crystal, symmetry, functional, energy of formation [eV/atom]
ZnBeO2, Pna21, HSEsol, -2.2